Computed values

compound, case, theory, remark, result
N occupying the oxygen site in a-InGaZnO₄, "charge +1, as N bonded to an O, with O bonded to Ga at 1.89 Å, Ga at 1.96 Å, and N bonded to Zn at 1.98 Å, In at 2.21 Å, In at 2.33 Å", DFT-r2SCAN, a learned potential made the glass, "bond length d(O-N) 1.522 Å; highest local vibrational mode frequency of the defect (harmonic, frozen host) 777 cm^-1; Bader charge of that O -0.94 e; Bader charge of that N -0.84 e"
surface reaction SiHN(C(CH₃)(NCH₃))(CH₃)(ads) → SiN(C(CH₃)(NCH₃))(CH₃)(ads) + H(ads) on Ru(101̄1), -, harmonic transition-state theory on r²SCAN+rVV10//rev-vdW-DF2, "the same calculation in rev-vdW-DF2 missed its lab check on barriers; no saddle, as the path falls straight to the products", "log10(kf/s⁻¹) at 200 °C 9.9; log10(kf/s⁻¹) at 300 °C 10.4; log10(kf/s⁻¹) at 400 °C 10.9; log10 kb (s⁻¹ per site, unit coverages) at 300 °C 5.0"